Calculated properties

Within DFT (LDA), GeSiN2O (Cm) (+3% biaxial strain in the (001) plane, other dimensions held) is found to have an avg. NN distance rNN of 1.719 angstrom, a min. Si–1NN distance of 1.652 angstrom and a largest Si–ligand distance in the first coordination shell of 1.764 angstrom.

Within DFT-PBEsol, a two-dimensional (2D) nanosheet of GeSe is found to have an avg. NN distance rNN of 2.504 angstrom, a distance between the outermost atomic planes of 2.643 angstrom, an a-axis length of 3.944 angstrom, a b-axis length of 4.069 angstrom and an average distance from the Se site to its 3 nearest neighbors of 2.613 angstrom.

rhombohedral ScInO3 (No. 161) (+1.5% biaxial strain parallel to (10-10), zero out-of-plane strain) was studied in DFT-PBEsol, where its avg. NN distance rNN equals 2.093 angstrom, its min. O–1NN distance equals 2.076 angstrom and its largest O–ligand distance in the first coordination shell equals 2.296 angstrom.

Within DFT-PBE, cubic BaZrO3 (+1.6% biaxial strain parallel to (110), zero out-of-plane strain) is found to have an avg. NN distance rNN of 2.310 angstrom, a min. Ba–1NN distance of 2.995 angstrom and a largest Ba–ligand distance in the first coordination shell of 3.043 angstrom.

Within DFT-r2SCAN, rock-salt ZnO (remark: doubtful) is found to have an avg. NN distance rNN of 2.139 angstrom and an average distance from the Zn site to its 6 nearest neighbors of 2.139 angstrom.

Within DFT-PBEsol, Mo2CuNiAl8 (P4/mmm) (-3.6% biaxial strain in the (100) plane, other dimensions held) is found to have an avg. NN distance rNN of 2.485 angstrom, a min. Al–1NN distance of 2.476 angstrom and a largest Al–ligand distance in the first coordination shell of 3.088 angstrom.

Within DFT-PBEsol, InGa3P4 (Cm) (+3.6% biaxial strain in the (100) plane, other dimensions held) is found to have an avg. NN distance rNN of 2.412 angstrom, a min. P–1NN distance of 2.375 angstrom and a largest P–ligand distance in the first coordination shell of 2.574 angstrom.

pyrite-type CdS2 (+3% strain along the [111] axis, no transverse cell relaxation) was studied in DFT-PBEsol, where its avg. NN distance rNN equals 2.288 angstrom, its min. Cd–1NN distance equals 2.696 angstrom and its largest Cd–ligand distance in the first coordination shell equals 2.716 angstrom.